HISS run on CoLuH3 (Cmcm, No. 63) finished: near-Fermi-level density of states (DOS, window half-width ≈ 0.4 eV) = 0.086 states/eV per atom
PET-OMat-S (machine-learned potential) run on FeRh2Ti (C2/m, No. 12) finished: C44 = 104.9 GPa, ν_VRH = 0.283, polycrystalline longitudinal sound velocity = 5.454 km/s, transverse wave speed cT in a polycrystalline solid = 3.002 km/s, elastic Debye temperature θD = 414.9 K
WC run on AlCu3Pt (R3m, No. 160), neutral point defect Pt_Al, 35-atom cell finished: near-Fermi-level density of states (DOS, window half-width ≈ 0.4 eV) = 0.361 states/eV per atom
r2SCAN run on Rb2TeO2F4, (110) surface slab, about 10 Å thick ({10-10} on the underlying hexagonal axes), with Cs for the outermost Rb finished: calculated energy band gap = 4.0 eV
LAK run on Al3Ru4Mo (P4/mmm, No. 123) finished: near-Fermi-level density of states (DOS, window half-width ≈ 0.4 eV) = 0.356 states/eV per atom
HSE06 run on ZnSr2Ba (P4mm, No. 99), (1 1 0) face, 5.7 Å film (remark: doubtful: it includes the strain energy of another functional's geometry) finished: surface energy = 0.4 J/m2
PBEsol run on Ga4PAsSb2 (I-4, No. 82), point defect N_P, 1 in 4 finished: ΔE_sub = 1.0 eV
r2SCAN run on Cu4TiMg (P4/mmm, No. 123), neutral point defect Ti_Mg, 24-atom cell finished: near-Fermi-level density of states (DOS, window half-width ≈ 0.4 eV) = 0.480 states/eV per atom, spin polarization P close to the Fermi level = 11.81 %, maximum atom-resolved spin moment = 0.471 μ_B
r2SCAN run on CrB-type tungsten monoboride, (1 0 0) face, 7.9 Å film finished: average nearest-neighbour interatomic distance = 2.063 angstrom, film thickness t from the outermost nuclear positions = 6.315 angstrom, shortest interatomic distance d_min = 1.812 angstrom
r2SCAN run on InSc2Y3N6 (P-3m1, No. 164), neutral point defect V_Y (site 1 of 2), 48-atom cell (remark: doubtful: the moment doesn't fit the electron count, so bands are partly filled on this k-mesh) finished: net spin magnetic moment per cell = 2.144 μ_B, maximum atom-resolved spin moment = 0.336 μ_B
MS1 run on ReMo3S6Se2 (Pmm2, No. 25), neutral point defect V_Mo (next to 2 S and 4 Se), 24-atom cell finished: near-Fermi-level density of states (DOS, window half-width ≈ 0.4 eV) = 0.549 states/eV per atom
LDA run on GaScY, (100) surface slab, about 8 Å thick (on the ordered crystal's own axes), with Al for the outermost Ga finished: near-Fermi-level density of states (DOS, window half-width ≈ 0.2 eV) = 1.480 states/eV per atom
r2SCAN+D3(BJ) run on ZrS3 (P21/m), Li substituting for S (site 1 of 3), 1 in 24 finished: lattice parameter a = 5.041 angstrom, unit-cell parameter b = 3.630 angstrom, cell length c = 9.138 angstrom, average distance from the dopant atom to the nearest neighboring atom = 2.397 angstrom, volume change per atom = -0.620 %
HSE06 run on MgRbSbBr6 (P312, No. 149), (11-20) face, 7.1 Å film finished: surface energy = 0.1 J/m2
HSE06 run on BiBa2I (R-3m, No. 166), (11-20) face, 12.6 Å film finished: electron affinity χ = 2.3 eV
HSE06 run on Al4CoRu3 (I4/mmm, No. 139), (1 0 0) face, 6.2 Å film finished: magnetic moment = 0.2 μ_B/atom